zinc tungsten oxide (ZnWO4) [P2/c, monoclinic] was studied in hybrid DFT (HSE06), where its net spin moment equals 0.0 μB per atom.
ordered Hf0.25Ti0.75C [Cmmm, orthorhombic] was studied in DFT (r2SCAN), where its net spin moment equals 0.0 μB per atom.
In2Ta3Cl9 [C2/m, monoclinic] was studied in DFT (r2SCAN), where its net spin moment equals 0.0 μB per atom.
Within DFT (r2SCAN), double perovskite Sr2YIrO6 [P21/c, monoclinic] is found to have a net spin moment of 0.2 μB per atom.
La4IrAl [F-43m] was studied in DFT (r2SCAN) (remark: the magnetic order is undecided), where its net spin moment equals 0.1 μB per atom.
Within DFT (r2SCAN), Sc2ZrAg [Fm-3m] is found to have a net spin moment of 0.8 μB per atom.
Within DFT (r2SCAN), K2MnCr2Se6 [C2/m, monoclinic] (remark: the magnetic order is undecided) is found to have a net spin moment of 0.8 μB per atom.
Within DFT (r2SCAN), NiZnGa [P63/mmc] is found to have a net spin moment of 0.0 μB per atom.
Li8TaO6 [P-1] was studied in DFT (r2SCAN), where its net spin moment equals 0.0 μB per atom.
Within rev-vdW-DF2, Pd2PtAg [R-3m, rhombohedral] is found to have a net spin moment of 0.0 μB per atom.
Within rev-vdW-DF2, InAsS [Pnma, orthorhombic] is found to have a net spin moment of 0.0 μB per atom.
NaLaScSbO6 [Pc, monoclinic] was studied in DFT (r2SCAN), where its net spin moment equals 0.0 μB per atom.